DFT results

Calculations on In–O bond cleavage in In(OH)F(H2O)-OIn(OH)2(H2O) (a cluster model of In2O3) by HF together with H3O⁺ in aqueous solution (via initial addition of the incoming ligand to the metal, 1 M etchant as a preformed complex, 3 added explicit waters) with ωB97M-V/SMD//B3LYP-D4 (remark: this method missed its lab check; the metal has fewer neighbors than in many solids, so may react far more easily than its film; the metal may hold too few waters; ωB97M-V's barriers on metals are below measured ones; forms with a further bridge, which can be much lower, were left out) yield a Gibbs free energy of activation ΔG‡ at 25 °C for the greatest climb from the reactants or any previously reached minimum of 48.4 kJ mol⁻¹ and a log10 of the pseudo-first-order Eyring rate constant per bond in s⁻¹ at 25 °C and 1 mol/L preassociated etchant of 4.3. Calculations on splitting of Si(OSiH3)3–CH3 (a cluster mimicking low-k organosilica) at the Si–C bond by HF under aqueous conditions (3 more waters included explicitly, 1 mol dm⁻³ etchant, proceeds directly with no adduct) with r²SCAN-D4/SMD//B3LYP-D4 (remark: this method missed its lab check) yield a Gibbs free energy of activation ΔG‡ at 25 °C for the greatest climb from the reactants or any previously reached minimum of 158.5 kJ mol⁻¹ and a log10 of the per-bond transition state theory rate in s⁻¹ at 25 °C in 1 M etchant of -15.0. With LC-ωPBE-D3(BJ)/SMD//B3LYP-D4, we obtain for the aqueous cleavage of the Si-O bond of Si(OH)3-OSiH3 (a cluster model of SiO2) by water (helped by NH4⁺) (3 extra explicit H2O, [etchant] = 1 M, associative pathway) (remark: this method missed its lab check) a Gibbs free energy of activation ΔG‡ at 25 °C for the greatest climb from the reactants or any previously reached minimum of 84.4 kJ mol⁻¹ and a log10 of the per-bond transition state theory rate in s⁻¹ at 25 °C in 1 M etchant of -2.0. Calculations on Ge–O bond cleavage in Ge(OH)2F-OGe(OH)3 (a cluster model of GeO2) by HF together with H3O⁺ in aqueous solution (3 extra explicit H2O, [preassociated etchant] = 1 M, associative mechanism) with LC-ωPBE-D3(BJ)/SMD//B3LYP-D4 (remark: this method missed its lab check) yield a Gibbs free energy of activation ΔG‡ at 25 °C for the greatest climb from the reactants or any previously reached minimum of 30.6 kJ mol⁻¹ and a log10 of the pseudo-first-order Eyring rate constant per bond in s⁻¹ at 25 °C and 1 mol/L preassociated etchant of 7.4. Calculations on the acid hydrolysis of the Si-O bond in the silicon oxynitride cluster model Si(NHSiH3)2(OH)-OSiH3 by aqueous H3O⁺ (3 extra explicit H2O, [etchant] = 1 M, associative pathway) with ωB97M-V/C-PCM//B3LYP-D4 (remark: this method missed its lab check) yield a Gibbs free energy of activation ΔG‡ at 25 °C for the greatest climb from the reactants or any previously reached minimum of 64.9 kJ mol⁻¹ and a log10 of the per-bond transition state theory rate in s⁻¹ at 25 °C in 1 M etchant of 1.4. With ωB97M-V/SMD//B3LYP-D4, we obtain for GaF2(H2O)–OGa(OH)2(H2O) + H3O⁺(aq) (Ga–O acid hydrolysis, Ga2O3 cluster model) (1 M etchant, +3 explicit H2O, hydrolytic cleavage) (remark: this method missed its lab check; the metal has fewer neighbors than in many solids, so may react far more easily than its film; the metal may hold too few waters; ωB97M-V's barriers on metals are below measured ones; forms with a further bridge, which can be much lower, were left out) a Gibbs free energy of activation ΔG‡ at 25 °C for the greatest climb from the reactants or any previously reached minimum of 41.8 kJ mol⁻¹ and a log10 of the per-bond transition state theory rate in s⁻¹ at 25 °C in 1 M etchant of 5.5. With r²SCAN-D4/SMD//B3LYP-D4, we obtain for Ge–H bond rupture by F⁻(aq) in the Ge model cluster GeH(GeH3)(OH)–H (3 extra explicit H2O, [etchant] = 1 M, associative pathway) (remark: this method missed its lab check; rough, as its top isn't a saddle; ωB97M-V's barriers for Ge and SiGe are far above those from measured etch rates) a Gibbs free energy of activation ΔG‡ at 25 °C for the greatest climb from the reactants or any previously reached minimum of 135.6 kJ mol⁻¹ and a log10 of the per-bond transition state theory rate in s⁻¹ at 25 °C in 1 M etchant of -11.0. With r²SCAN-D4/SMD//B3LYP-D4, we obtain for Ga(OH)2(H2O)–AsH2 + H3O⁺(aq) (Ga–As acid hydrolysis, GaAs cluster model) (no further explicit waters, etchant at 1 mol/L, hydrolysis) (remark: this method missed its lab check; the metal has fewer neighbors than in many solids, so may react far more easily than its film; the metal may hold too few waters; with so few waters the separated reactants lie too high, so the etchant seems too reactive; ωB97M-V's barriers on metals are below measured ones) a Gibbs free energy of activation ΔG‡ at 25 °C for the greatest climb from the reactants or any previously reached minimum of 66.3 kJ mol⁻¹ and a log10 of the per-bond transition state theory rate in s⁻¹ at 25 °C in 1 M etchant of 1.2. With PBE0-D3(BJ)/SMD//B3LYP-D4, we obtain for H3PO4 attack on an InCl2(H2O)-NH2 cluster representing InN with In–N bond rupture in aqueous medium (3 added explicit waters, c(etchant) = 1 mol/L, via initial addition of the new group to the metal) (remark: this method missed its lab check; the metal has fewer neighbors than in many solids, so may react far more easily than its film; the metal may hold too few waters; ωB97M-V's barriers on metals are below measured ones) a Gibbs free energy of activation ΔG‡ at 25 °C for the greatest climb from the reactants or any previously reached minimum of 62.9 kJ mol⁻¹ and a log10 of the per-bond transition state theory rate in s⁻¹ at 25 °C in 1 M etchant of 1.8. With ωB97M-V/C-PCM//B3LYP-D4, we obtain for the aqueous oxidation of the Ge-Si bond of GeH2(SiH3)-SiH3 (a cluster model of SiGe) by H2O2 with F⁻ (3 further explicit waters, etchant at 1 mol/L, its parts already together, an alternative to the lowest path found, multistep oxidation) (remark: this method missed its lab check; ωB97M-V's barriers for Ge and SiGe are far above those from measured etch rates) a Gibbs free energy of activation ΔG‡ at 25 °C for the greatest climb from the reactants or any previously reached minimum of 93.8 kJ mol⁻¹. With ωB97M-V/C-PCM//B3LYP-D4, we obtain for Ga–As bond oxidation in Ga(OH)2(H2O)-AsH2 (GaAs cluster model) by aqueous H2O2 (non-concerted oxidation, 1 mol dm⁻³ etchant, no further explicit water molecules) (remark: this method missed its lab check; B3LYP-D4 and ωB97M-V disagree, so the saddle may be misplaced; probably too high, as this functional overestimates saddles with a long O-O bond; the metal has fewer neighbors than in many solids, so may react far more easily than its film; the metal may hold too few waters; ωB97M-V's barriers on metals are below measured ones) a Gibbs free energy of activation ΔG‡ at 25 °C for the greatest climb from the reactants or any previously reached minimum of 123.9 kJ mol⁻¹ and a log10 of the per-bond transition state theory rate in s⁻¹ at 25 °C in 1 M etchant of -8.9. With PBE0-D3(BJ)/SMD//B3LYP-D4, we obtain for Si–N bond cleavage in the silicon nitride cluster model Si(OH)3-NHSiH3 by HF with HCl in aqueous solution (3 extra explicit H2O, [preassociated etchant] = 1 M, associative mechanism) (remark: this method missed its lab check; ωB97M-V's Si-N barriers are far below those from measured etch rates) a Gibbs free energy of activation ΔG‡ at 25 °C for the greatest climb from the reactants or any previously reached minimum of 27.1 kJ mol⁻¹ and a log10 of the pseudo-first-order Eyring rate constant per bond in s⁻¹ at 25 °C and 1 mol/L preassociated etchant of 8.0. With r²SCAN-D4/SMD//B3LYP-D4, we obtain for hydrolytic cleavage of the silicon–oxygen bond of the SiO2 model compound SiF3-OSi(OH)2F facilitated by aqueous H3PO4 (3 extra explicit H2O, [etchant] = 1 M, associative pathway) (remark: this method missed its lab check; rough, as its top isn't a saddle) a Gibbs free energy of activation ΔG‡ at 25 °C for the greatest climb from the reactants or any previously reached minimum of 31.3 kJ mol⁻¹ and a log10 of the per-bond transition state theory rate in s⁻¹ at 25 °C in 1 M etchant of 7.3. With r²SCAN-D4/SMD//B3LYP-D4, we obtain for Ge-N bond breaking at the oxidized surface of germanium nitride (modeled by the cluster Ge(OH)3-NH2) by an aqueous F⁻ etchant (3 extra explicit H2O, [etchant] = 1 M, associative pathway) (remark: this method missed its lab check) a Gibbs free energy of activation ΔG‡ at 25 °C for the greatest climb from the reactants or any previously reached minimum of 23.8 kJ mol⁻¹ and a log10 of the per-bond transition state theory rate in s⁻¹ at 25 °C in 1 M etchant of 8.6. Calculations on Si(CH3)2F–OSiH3 + H3O⁺(aq) (Si–O acid hydrolysis, low-k OSG cluster model) (3 extra explicit H2O, [etchant] = 1 M, associative pathway) with ωB97M-V/C-PCM//B3LYP-D4 (remark: this method missed its lab check; probably too high, as the hydronium must stay beside the bond) yield a Gibbs free energy of activation ΔG‡ at 25 °C for the greatest climb from the reactants or any previously reached minimum of 95.5 kJ mol⁻¹ and a log10 of the per-bond transition state theory rate in s⁻¹ at 25 °C in 1 M etchant of -3.9. Calculations on the aqueous cleavage of the Si-O bond of SiF3-OGe(OH)3 (a cluster model of SiGe's oxide) by water (helped by H3PO4) (3 extra explicit H2O, [etchant] = 1 M, associative pathway) with ωB97M-V/C-PCM//B3LYP-D4 (remark: this method missed its lab check) yield a Gibbs free energy of activation ΔG‡ at 25 °C for the greatest climb from the reactants or any previously reached minimum of 49.6 kJ mol⁻¹ and a log10 of the per-bond transition state theory rate in s⁻¹ at 25 °C in 1 M etchant of 4.1.